Simulation summary

CuSiP2 [No. 115] / GGA-PBEsol / resistivity times mean free path, ρλ (mean over directions) 19.07 10⁻¹⁶ Ω m² / resistivity times mean free path, ρλ (in the basal plane) 16.04 10⁻¹⁶ Ω m² / resistivity times mean free path, ρλ (along c) 30.64 10⁻¹⁶ Ω m² / Poisson's ratio (Hill average) 0.327 / longitudinal speed of sound in a polycrystal 6.589 km/s / transverse speed of sound in a polycrystal 3.342 km/s
Fe3Zn [No. 123] / GGA-PBEsol (remark: doubtful: it relaxed to a cell whose proportions differ from the given one's by over 8%) / lowest optical phonon at the zone centre (negative if imaginary) 140.1 cm⁻¹
B3N2P [No. 44] / GGA-PBEsol / longest distance from P to its first shell of neighbours 1.915 Å
SbInO3 [No. 161] / HSE06 hybrid DFT (remark: doubtful: this method may have relaxed the cell to another structure than the given one) / calculated smallest direct gap 4.485 eV
CaAg3Zn2 [Cmmm] / r2SCAN meta-GGA / density 7.159 g/cm³ / mean distance to the nearest neighbour 2.749 Å / lattice constant a 5.260 Å / lattice constant b 9.617 Å / lattice constant c 4.535 Å / mean distance from the Zn site to its 8 nearest neighbours 2.696 Å
Ta3Nb5Au2 [No. 38] / r2SCAN meta-GGA / volume 17.8 Å³ per atom
CuZnGa [No. 189], using the IrZnGa cell parameters / HSE06 hybrid DFT (remark: doubtful) / density of states within about 0.2 eV of the Fermi level 0.203 states/eV per atom
marcasite-type RuN2, at 3 GPa / GGA-PBEsol / lowest optical phonon at the zone centre (negative if imaginary) 198.5 cm⁻¹